HSE06 run on h-boron nitride, vacancy–hydrogen complex (V_{B}–H_{i}), at the measured lattice, charge 0, spin 1, about C2v symmetry, nucleus: B with 3 N at 1.40 to 1.45 Å, 1.4 Å from the atom with the most spin, mean of 2 alike, the lower in isotropic coupling's size of 2 such (remark: in a test radical the isotropic part was over 25% off the all-electron value) finished: isotropic hyperfine parameter a for ¹¹B = -6.45 MHz, ¹¹B anisotropic hyperfine constant b (A∥ = a + 2b) = 3.45 MHz
HSE06 run on diamond cubic elemental silicon, boron–nitrogen complex (B_{Si}–N_{Si}), charge -1, spin 1/2, about C3v symmetry, nucleus: B with 3 Si at 2.01 Å, part of the defect and with the most spin (remark: sensitive to the k-mesh; in a test radical the isotropic part was over 25% off the all-electron value) finished: isotropic hyperfine parameter a for ¹¹B = 38.0 MHz, ¹¹B anisotropic hyperfine constant b (A∥ = a + 2b) = 20.9 MHz